First-principles data

We ran r²SCAN on Ti4SnN2 (Cmcm) and found that its G is 101 GPa and its Young modulus is 255 GPa.
When the titanium tin oxide TiSnO4 (Cmmm, orthorhombic) is calculated with r2SCAN+rVV10, the G is 108 GPa and the Young modulus is 279 GPa.
We ran r²SCAN on the cerium nickel rhodium boride CeNiRh2B (P4mm, tetragonal) and found that its G is 37 GPa and its Young modulus is 104 GPa.
When Sm2CoGa8 intermetallic (P4/mmm, tetragonal) is calculated with GGA-PBEsol, the G is 55 GPa and the Young modulus is 136 GPa.
We ran r2SCAN+rVV10 on Rb2K2OBr2 (I4/mmm, tetragonal) and found that its G is 8 GPa and its Young modulus is 22 GPa.
We ran r2SCAN+rVV10 on antiperovskite Yb3SnO (Pm-3m, cubic) and found that its G is 55 GPa and its Young modulus is 132 GPa.
We ran r²SCAN on the samarium gallium sulfide Sm3GaS6 (Pnnm, orthorhombic) and found that its G is 43 GPa and its Young modulus is 110 GPa.
When InSb2Se (P4/mmm) is calculated with r2SCAN+rVV10, the G is 25 GPa and the Young modulus is 67 GPa.
When ScCo3Al2 intermetallic (P-3m1, trigonal) is calculated with r²SCAN, the G is 96 GPa and the Young modulus is 231 GPa.
When Ca5Ir intermetallic (Pnma, orthorhombic) is calculated with r²SCAN, the G is 16 GPa and the Young modulus is 39 GPa.
When the iron nickel phosphide Fe15NiP64 (C2, monoclinic) is calculated with r²SCAN, the G is 125 GPa and the Young modulus is 290 GPa.
We ran r2SCAN+rVV10 on RhGeTe4 (C2/m, monoclinic) and found that its G is 23 GPa and its Young modulus is 61 GPa.
We ran r²SCAN on the calcium titanium oxide CaTi5O11 (P21/c, monoclinic) and found that its G is 62 GPa and its Young modulus is 160 GPa.
When Sc3Ag4Al4 intermetallic (Immm, orthorhombic) is calculated with DFT-LDA, the G is 55 GPa and the Young modulus is 140 GPa.
We ran r²SCAN on Zr4CuAl intermetallic (I422, tetragonal) and found that its G is 31 GPa and its Young modulus is 84 GPa.
We ran r²SCAN on the lanthanum palladium silicide La3Pd5Si (Imma, orthorhombic) and found that its G is 26 GPa and its Young modulus is 71 GPa.
When the potassium chromium oxide K2CrO3 (Cmc21, orthorhombic) is calculated with r²SCAN, the G is 15 GPa and the Young modulus is 41 GPa.
When ScRh16Pt7 intermetallic (Cm, monoclinic) is calculated with r²SCAN, the G is 130 GPa and the Young modulus is 335 GPa.
When the tantalum gallium carbide Ta4Ga2C (Pbam, orthorhombic) is calculated with r²SCAN, the G is 119 GPa and the Young modulus is 298 GPa.
When Hf6Rh7Al16 intermetallic (Fm-3m, cubic) is calculated with r²SCAN, the G is 77 GPa and the Young modulus is 198 GPa.
We ran r²SCAN on KLiMgTe2 (I-4m2) and found that its G is 8 GPa and its Young modulus is 20 GPa.
When BaPd2Ga3 (P6/mmm) is calculated with r²SCAN, the G is 31 GPa and the Young modulus is 83 GPa.
We ran r²SCAN on In3PTe3 (Pmn21, orthorhombic) and found that its G is 17 GPa and its Young modulus is 43 GPa.
When PbVTeO6 (P-31c) is calculated with r2SCAN+U, the G is 45 GPa and the Young modulus is 117 GPa.
We ran r2SCAN+rVV10 on the copper indium phosphide CuIn31P32 (P-43m, cubic) and found that its G is 26 GPa and its Young modulus is 69 GPa.
When Sr7Mn4AlSb4O24 (P1) is calculated with r²SCAN, the G is 70 GPa and the Young modulus is 181 GPa.
When TiCr2AlC2 (P63/mmc) is measured, the shear modulus is 133 GPa (ceramic) and the Young's modulus is 315 GPa (ceramic). When TiCr2AlC2 (P63/mmc) is calculated with r²SCAN, the G is 136 GPa and the Young modulus is 320 GPa.
When the scandium cadmium oxide Sc2CdO (R-3m, rhombohedral) is calculated with r²SCAN, the G is 56 GPa and the Young modulus is 142 GPa.
We ran r²SCAN on Zn2SnGeP4 (I-4) and found that its G is 49 GPa and its Young modulus is 121 GPa.
When Ba3Sc2O5F2 (I4/mmm, tetragonal) is calculated with r²SCAN, the G is 46 GPa and the Young modulus is 120 GPa.
We ran r2SCAN+rVV10 on ordered In1.5Al0.5O3 (R-3, rhombohedral) and found that its G is 78 GPa and its Young modulus is 206 GPa.
We ran r2SCAN+rVV10 on Cu2ZnGeTe2Se2 (C2, monoclinic) and found that its G is 28 GPa and its Young modulus is 73 GPa.